Calculated properties

DFT-PBEsol gives tetragonal Ag<sub>6</sub>InSi [P4/mmm, no. 123] (+1% biaxial strain in the (001) plane) a density of states N(E) averaged over approximately E<sub>F</sub> ± 0.2 eV of 0.294 states/eV per atom, a strain energy E<sub>s</sub> of 0.645 meV atom⁻¹ and a mean biaxial stress (tension positive) of 0.929 GPa.